We ran transition-state theory on r²SCAN+rVV10 on a single Co adatom on Cu(100) with Sn in a quarter of its top layer (remark: not checked against measurements; the adatom is metastable, as it's lower once it enters or rearranges the surface; the added element's arrangement is assumed; the prefactor is assumed, and may be tenfold off) and found that its rate constant kex(25 °C) per path for exchange with a surface atom is 290000 s⁻¹, its rate constant kex(100 °C) per path for exchange with a surface atom is 8.1e+06 s⁻¹, its rate constant kex(250 °C) per path for exchange with a surface atom is 3.6e+08 s⁻¹ and its rate constant kex(400 °C) per path for exchange with a surface atom is 3e+09 s⁻¹. We ran RPBE on r²SCAN+rVV10 geometries on a shorted capacitor of polar (Pca21) Hf0.5Zr0.5O2 (111) between Ru(0001) electrodes (6 cation planes thick, ordered alloy, hcp Ru strained to fit the film, abrupt single-domain model, polarization counted from cubic fluorite, with 1/2 O added and 1/2 H added for each outermost cation at its top interface, polarized toward the top interface) (remark: not checked against measurements; the film became distorted at an interface) and found that its top-interface CBO shift from the stoichiometric-interface value is 0.56 eV. We ran r²SCAN+rVV10 on the reaction N-H* + HfCp(NMe2)3 → N-Hf(C5H5)(NMe2)2* + HNMe2 (HfCp(NMe2)3 = (cyclopentadienyl)tris(dimethylamido)hafnium) on AlN(0001) with 75% of the surface Al atoms bearing NH₂ and 25% bearing NH₃ (1.00 nm² periodic slab model) (remark: the polar slab has an unscreened field) and found that its transition-state Bader charge of the reacting Hf atom is 2.40 e. When gaseous CoF(CO)⁺ (quartet, cation of: carbonylfluorocobalt) is calculated with ωB97X-D3(BJ), the ZPVE is 0.263 eV, the harmonic wavenumber of the lowest-frequency vibration is 87 cm^-1 and the harmonic wavenumber of the highest-frequency mode is 2384 cm^-1.